Simulation summary

A V_Ag (q = 0) center (site 3 of 3) in Pd₃Ag₂Al [C2/m, monoclinic] (supercell size: 36 atoms, reference: pure elements) was studied in DFT (LDA) (remark: doubtful: it includes the strain energy of another functional's geometry), where its E_f equals 1.9 eV.
A neutral H interstitial in AgCN4H4 [P-1] (40-atom cell, from the pure elements) was studied in r2SCAN+D3(BJ), where its E_f equals 1.1 eV.
A V_Ge (q = 0) center in La₂Fe₂GeSi [P4mm, tetragonal] (supercell size: 24 atoms, reference: pure elements) was studied in DFT (PBEsol), where its E_f equals 3.8 eV.
Within optB88-vdW, a Cuᵢ (q = 0) center in InGa₆P₂As₅ [Imm2, orthorhombic] (supercell size: 28 atoms, reference: pure elements) (remark: doubtful: it includes the strain energy of another functional's geometry) is found to have an E_f of 2.1 eV.
A Hᵢ (q = 0) center in ScAgGa [P-6m2, hexagonal] (supercell size: 36 atoms, reference: pure elements) was studied in DFT (r2SCAN), where its E_f equals 0.1 eV.
A V_Pd (q = 0) center (11-fold site) in ScPd₅S [P4/mmm, tetragonal] (supercell size: 28 atoms, reference: pure elements) was studied in optB88-vdW (remark: doubtful: it includes the strain energy of another functional's geometry), where its E_f equals 0.9 eV.
A V_Ir (q = 0) center (site 2 of 3) in La₂Ir₄CuSi₃ [P-4m2, tetragonal] (supercell size: 30 atoms, reference: pure elements) was studied in MS-B86bl (remark: doubtful: it includes the strain energy of another functional's geometry), where its E_f equals 2.6 eV.
A neutral Co-on-Al antisite (11-fold site) in Sc3Co2Al4 [P-6] (27-atom cell, from the pure elements) was studied in DFT (PBEsol), where its E_f equals 0.9 eV.
Within hybrid DFT (HSE06), a Liᵢ (q = 0) center in In₆As₅Sb [P-1, triclinic] (supercell size: 24 atoms, reference: pure elements) (remark: doubtful: it includes the strain energy of another functional's geometry) is found to have an E_f of -0.7 eV.
Within hybrid DFT (HSE06), a V_Se (q = 0) center (site 1 of 2) in Y₂Se₃ [C2/m, monoclinic] (30-atom supercell, Y-rich conditions) (remark: doubtful: it includes the strain energy of another functional's geometry) is found to have an E_f of 1.0 eV.
A neutral Ge vacancy in Mg2AgGeTe4 [I-42m] (32-atom cell, from the pure elements) was studied in PET-MAD-S 1.6 (machine-learned potential), where its E_f equals 0.3 eV.
A Cᵢ (q = 0) center in Sr₆IrRh [Amm2, orthorhombic] (supercell size: 24 atoms, reference: pure elements) was studied in DFT (PBEsol) (remark: doubtful), where its E_f equals 0.9 eV.